DFT results

Compound & Symmetry & Case & Functional & Remark & ¹⁹³Ir isotropic hyperfine parameter a [MHz] \\
\hline
rutile GeO2 & P42/mnm & Ir on Ge's site, charge 0, spin 1/2, about D2h symmetry, nucleus: Ir with 6 O at 1.94 to 1.97 Å, part of the defect and with the most spin & PBEsol on HSE06 geometries & transition-metal guests' couplings missed their lab check; much of the isotropic part may be the PAW potential's error; the PAW potential made test molecules' isotropic parts too large; the orbital term is left out, and may be large; the isotropic part lacks core polarization & -45.8 \\
zinc monoxide & - & Ir replacing Zn, charge 0, spin 3/2, about C3v symmetry, nucleus: Ir with 4 O at 2.13 to 2.15 Å, part of the defect and with the most spin & PBEsol on HSE06 geometries & transition-metal guests' couplings missed their lab check; much of the isotropic part may be the PAW potential's error; the PAW potential made test molecules' isotropic parts too large; the orbital term is left out, and may be large; the isotropic part lacks core polarization & -43.8 \\